WO2 (Fm-3m), temperature: 300; Boltzmann equation in r²SCAN+U; mean fractional phonon linewidth ⟨Γ/ω⟩ at T = 300 K from r²SCAN+U 0.9 %; wave-like tunneling fraction of the lattice thermal conductivity at 300 K from the Boltzmann transport equation with r2SCAN+U 0.71 %
CrTaO4 (P2/m), temperature: 300; Boltzmann equation in r²SCAN+U; mean fractional phonon linewidth ⟨Γ/ω⟩ at T = 300 K from r²SCAN+U 1.7 %; wave-like tunneling fraction of the lattice thermal conductivity at 300 K from the Boltzmann transport equation with r2SCAN+U 4.00 %
PbCu2WO6 (Pbca), temperature: 300; Boltzmann equation in r²SCAN+U; mean fractional phonon linewidth ⟨Γ/ω⟩ at T = 300 K from r²SCAN+U 3.8 %; r2SCAN+U coherence fraction κC/(κP + κC) at 300 K 48 %
Na2BiNi2V3O12 (I41/acd), temperature: 300; Boltzmann equation in r²SCAN+U; mean fractional phonon linewidth ⟨Γ/ω⟩ at T = 300 K from r²SCAN+U 3.8 %; r2SCAN+U coherence fraction κC/(κP + κC) at 300 K 50 %
Sr2AgCu2V3O12 (I41/a), temperature: 300; Boltzmann equation in r²SCAN+U; mean fractional phonon linewidth ⟨Γ/ω⟩ at T = 300 K from r²SCAN+U 4.9 %; r2SCAN+U coherence fraction κC/(κP + κC) at 300 K 64 %
Ag2BiNi2V3O12 (I41/acd), temperature: 300; Boltzmann equation in r²SCAN+U; mean fractional phonon linewidth ⟨Γ/ω⟩ at T = 300 K from r²SCAN+U 6.8 %; r2SCAN+U coherence fraction κC/(κP + κC) at 300 K 69 %
VOF (I4/m), temperature: 300; Boltzmann equation in r²SCAN+U; mean fractional phonon linewidth ⟨Γ/ω⟩ at T = 300 K from r²SCAN+U 1.1 %; wave-like tunneling fraction of the lattice thermal conductivity at 300 K from the Boltzmann transport equation with r2SCAN+U 1.87 %
MgMoO4 (I4132), temperature: 300; Boltzmann equation in r²SCAN+U; mean fractional phonon linewidth ⟨Γ/ω⟩ at T = 300 K from r²SCAN+U 3.5 %
Ag2Ni3Mn3FePd(AsO4)2(PO4)4 (C2), temperature: 300; Boltzmann equation in r²SCAN+U; mean fractional phonon linewidth ⟨Γ/ω⟩ at T = 300 K from r²SCAN+U 3.3 %; wave-like tunneling fraction of the lattice thermal conductivity at 300 K from the Boltzmann transport equation with r2SCAN+U 40.05 %
NaCuO2 (Pmmn), temperature: 300; Boltzmann equation in r²SCAN+U; mean fractional phonon linewidth ⟨Γ/ω⟩ at T = 300 K from r²SCAN+U 12.9 %
FeGeO3 (P-1), temperature: 300; Boltzmann equation in r²SCAN+U; mean fractional phonon linewidth ⟨Γ/ω⟩ at T = 300 K from r²SCAN+U 1.8 %; wave-like tunneling fraction of the lattice thermal conductivity at 300 K from the Boltzmann transport equation with r2SCAN+U 3.02 %
KNiO2 (C2/m), temperature: 300; Boltzmann equation in r²SCAN+U; mean fractional phonon linewidth ⟨Γ/ω⟩ at T = 300 K from r²SCAN+U 2.7 %; wave-like tunneling fraction of the lattice thermal conductivity at 300 K from the Boltzmann transport equation with r2SCAN+U 4.83 %